Simulation summary

According to r2SCAN, the (120) surface plane of Nd₂HfBO₂N₃ [Pnma] (remark: perhaps lowered by a distortion) has a surface energy γ of 1.06 J m⁻².

At the r2SCAN+rVV10 level, Mg₃S₈ [R3̄] shows a density of 2.48 g cm⁻³, an energy above the convex hull of competing phases of 171 meV per atom, a cohesive energy (E_coh) of 3.49 eV per atom and a density of states at the Fermi energy of 0.28 per eV per atom.

At the r2SCAN level, the (221) surface plane of Gd₃AlS₆ [Cmc2₁] shows a surface energy γ of 0.62 J m⁻².

According to r2SCAN+rVV10, Sr2ZnN2 [I4/mmm] has a formation enthalpy of -0.77 eV per atom.

According to G0W0@r2SCAN, RuTeS [P2₁3] (start: r²SCAN) has a lowest direct Eg^QP (G0W0 from r2SCAN) of 1.06 eV and a difference between the direct and fundamental band gaps (G0W0 from r2SCAN) of 0.31 eV.

According to r2SCAN, Hf₈O₁₅F₂ [P1̄] has a density of 9.87 g cm⁻³, an energy above the convex hull of competing phases of 14 meV per atom and a cohesive energy (E_coh) of 7.63 eV per atom.

At the r2SCAN level, the (0001) surface of Hf12C8As5 [P-6m2] shows a work function Φ of 5.72 eV.

At the r2SCAN level, the Heᵢ defect in Pd₆SiSb [Pmc2₁] shows an Eb of one added He atom of -2.39 eV, an effective volume of one added helium atom of 16.6 Å3 and a net cell magnetic moment change ΔM for one added He atom of 0.00 μ_B.

At the r2SCAN+rVV10 level, lead(II) oxide [Pcca] shows a density of 9.83 g cm⁻³, an energy above the convex hull of competing phases of 31 meV per atom and a cohesive energy (E_coh) of 4.22 eV per atom. Experimentally, PbO (phase not stated) has a density of 9.53 g/cm³ and a cohesive energy of 662 kJ/mol (heats of formation).

At the r2SCAN level, CoCu₄Ge [P2₁/m] shows a magnetic moment per atom of 0.00 μB/atom.

At the r2SCAN level, Ba₄MnO₆ [I4/mmm] shows a mean atomic volume of 17.0 Å³ per atom.

At the r2SCAN+rVV10 level, Mo₆AsTe₆Br [R3̄] shows a magnetic moment per atom of 0.00 μB/atom.

According to r2SCAN, Sc₇Hf₁₂TiMo₄N₂₄ [C2] has a maximum on-site magnetic moment of 0.39 μ_B and an energy of the lowest non-ferromagnetic order relative to the ferromagnetic state of -9 meV per magnetic atom.

According to r2SCANh, BaSrLaAlSe₅ [Fmmm] has a calculated energy band gap of 2.18 eV.

At the HSE06 with spin-orbit coupling where it matters, at 300 K level, Mg7Zn5O12 [P4/mmm] shows an electron density-of-states effective mass (HSE06) of 0.31 m0.

According to r2SCAN+D4, La₁₂H(NH)(NH₂)₃As₁₀ [P1] has a mean atomic volume of 21.7 Å³ per atom.

According to r2SCAN, the (101) surface of MgNi2Pt9Zn4 [Pmmm] (remark: on the MgNiPt5Zn side of (101), O next to Mg and Pt, H to Pt) has a H₂O dissociated-state energy with the fragments next to each other (r2SCAN meta-GGA) of -0.78 eV.

According to DD-RSH-CAM, as a correction to r2SCAN, the (0001) surface of Al2S3 [R-3c] has a DD-RSH-CAM ionization potential of the most stable surface of 7.88 eV and a depth of the DD-RSH-CAM conduction band minimum below the vacuum level of 4.20 eV.

According to r2SCAN, Ba₄ZnInNb₂O₁₂ [P4/mmm] has a magnetic moment per atom of 0.05 μB/atom.

According to r2SCAN, Sc2Mg2Zr4Nb2Al9 [R-3m] has an incompressibility of 107 GPa.

According to r2SCAN, the (111) surface plane of TiWFe₂Os₂Al₂ [I4̄2d] (treated as non-magnetic) has a surface energy γ of 3.45 J m⁻².

At the r2SCAN+rVV10 level, the (001) surface plane of ScAsS [P4/nmm] shows a surface energy γ of 0.77 J m⁻².

According to r2SCAN, Th₂Te₃Se₃ [Pm] has a G of 13 GPa and a Young's modulus E of 32 GPa.

At the r2SCAN level, Hf2TaO2N [Amm2] shows a density of 13.33 g cm⁻³, an energy above the convex hull of competing phases of 239 meV per atom, a cohesive energy (E_coh) of 7.49 eV per atom and a density of states at the Fermi energy of 0.05 per eV per atom.

According to r2SCAN, Ba₄GeO₃ [Cmcm] has a density of 5.79 g cm⁻³, an energy above the convex hull of competing phases of 50 meV per atom, a cohesive energy (E_coh) of 4.77 eV per atom and a density of states at the Fermi energy of 0.16 per eV per atom.

According to r2SCAN, Ta₃VP₄ [P6₃/mmc] (treated as non-magnetic) has a mean atomic volume of 15.2 Å³ per atom.

At the r2SCAN level, RbLi₂Mn₂SiAs [P4/nmm] shows an incompressibility of 27 GPa.

According to r2SCAN+rVV10, K6MgTa2(PO4)6 [R-3] has a magnetic moment per atom of 0.00 μB/atom.

At the DD-r2SCANH level, LiBeVO₄ [I4̄] shows a calculated energy band gap of 6.83 eV.

At the r2SCAN level, the (001) surface plane of Lu₅Cu₄Zr₁₀N₂₀ [C2/m] shows a surface energy γ of 1.01 J m⁻².

According to r2SCAN, the (0001) surface of LiCuAl [P-3m1] has a surface energy γ of 0.29 J m⁻².

At the r2SCAN, against HSE06's band edges level, the B_Si defect in SiPN₃ [Cc] shows an acceptor energy level EA measured from the top of the valence band of 1.31 eV and a min(ET − EV, EC − ET) for the deepest defect level of 1.31 eV.